DFT results

Crystal  Symmetry  System  Functional  Result
monoclinic Nb2O6Pd  C2/c, monoclinic  -  r2SCAN+U  net magnetic moment 0.00 μB per atom
rhombohedral PbSb2Te4  R-3m, rhombohedral  temperature: 600, bands: hse06, carriers: electrons, doping: 19  strained cells' levels (r2SCAN, without spin-orbit coupling)  electrons' deformation potential 3.8 eV
K2MnCr2S6  Cm  -  DFT-r2SCAN  bulk modulus 49 GPa
cubic Mo7Tc(321) surface  Im-3m, cubic  -  DFT-r2SCAN  surface energy 3.17 J/m²
cubic BiO3Rb3  P213, cubic  -  DFT-HSE06  calculated least direct gap 4.40 eV
orthorhombic C2GaTi4(001) surface  Cmcm, orthorhombic  -  DFT-r2SCAN  surface energy 2.17 J/m²
rhombohedral La2OPb  R-3m, rhombohedral  -  DFT-HSE06  calculated band gap 0.00 eV
monoclinic GaLaTe2  P21/m, monoclinic  -  phonons at Γ and the response to a field (r2SCAN)  static permittivity, as AMSET was given it 31.8; polar phonon's effective energy 17 meV